According to r2SCAN ΔSCF on r2SCAN+rVV10 geometries, a Nb atom (in Cl3Nb; bonded to 3 Cl, and to 4 Si and 3 Co of the surface) of reacted NbCl5 (split into Cl3Nb (on Co and Si) and 2 × Cl (on Si)) on CoSi2(111) (bare, Si-Co-Si termination) (0.91 nm⁻² coverage) (remark: its lab check passed, but had no case like this; its calibration, in a metal, may not carry over; other products may be lower; less sure for a transition metal in a compound) has a Nb 3d5/2 core-level binding energy (CLBE, Fermi-level reference, aligned to one measured peak) of 203.84 eV.